AgZnGa in I4mm
functional: r²SCAN
λ at the reflectance dip: 430 nm
reflectance at the dip minimum: 72 %

BaLaPd2Ga2 in P-3m1
functional: r²SCAN
λ at the reflectance dip: 460 nm
reflectance at the dip minimum: 33 %

Al2MnV3 in P4mm, #99
functional: r²SCAN
λ at the reflectance dip: 480 nm
reflectance at the dip minimum: 51 %

Cu4Sr2SbAs3 in P-4m2, #115
functional: r²SCAN
λ at the reflectance dip: 620 nm
reflectance at the dip minimum: 28 %

Cu6ZnIn in P-6m2
functional: r²SCAN
λ at the reflectance dip: 400 nm
reflectance at the dip minimum: 41 %

Zn4ScY in F-43m, #216
functional: r²SCAN
λ at the reflectance dip: 440 nm
reflectance at the dip minimum: 35 %

MgYSe2 in R3m, #160
functional: r²SCAN
λ at the reflectance dip: 450 nm
reflectance at the dip minimum: 20 %

PdY2Si3 in Fmmm, #69
functional: r²SCAN
λ at the reflectance dip: 470 nm
reflectance at the dip minimum: 43 %

Ir2TiHfY in I-4m2, #119
functional: r²SCAN
λ at the reflectance dip: 470 nm
reflectance at the dip minimum: 40 %

YMgGaGe2 in P3m1
functional: r²SCAN
λ at the reflectance dip: 550 nm
reflectance at the dip minimum: 47 %

CuBaP in P-6m2, #187
functional: r²SCAN
λ at the reflectance dip: 410 nm
reflectance at the dip minimum: 32 %

RhCa4P in P4/mmm, #123
functional: r²SCAN
λ at the reflectance dip: 460 nm
reflectance at the dip minimum: 28 %

PdCaSrBa2 in P4/mmm, #123
functional: r²SCAN
λ at the reflectance dip: 470 nm
reflectance at the dip minimum: 32 %

CuPtRuSi in F-43m, #216
functional: r²SCAN
λ at the reflectance dip: 540 nm
reflectance at the dip minimum: 45 %

Ca2Pt6GeP in Pmmn
functional: r²SCAN
λ at the reflectance dip: 620 nm
reflectance at the dip minimum: 49 %

Cu2LiSe2 in P-3m1, #164
functional: r²SCAN
λ at the reflectance dip: 650 nm
reflectance at the dip minimum: 7 %

Sn2AuTe in R3m, #160
functional: r2SCAN+rVV10
λ at the reflectance dip: 400 nm
reflectance at the dip minimum: 63 %

Be22Mo in Fd-3m, #227
functional: r²SCAN
λ at the reflectance dip: 690 nm
reflectance at the dip minimum: 54 %

SnAu2Sr3 in P4/mmm, #123
functional: r²SCAN
λ at the reflectance dip: 440 nm
reflectance at the dip minimum: 33 %

Sn2Ga3CoSc3 in P-62m, #189
functional: r²SCAN
λ at the reflectance dip: 610 nm
reflectance at the dip minimum: 49 %

IrFeK2O6 in Fm-3m, #225
functional: r2SCAN+U
λ at the reflectance dip: 620 nm
reflectance at the dip minimum: 29 %

BiAuCa4O in I4mm, #107
functional: r2SCAN+rVV10
λ at the reflectance dip: 750 nm
reflectance at the dip minimum: 11 %

CuPdSr in P-6m2, #187
functional: r²SCAN
λ at the reflectance dip: 740 nm
reflectance at the dip minimum: 42 %

Sc3Rh5Pd2P2 in I4/mmm
functional: r²SCAN
λ at the reflectance dip: 460 nm
reflectance at the dip minimum: 51 %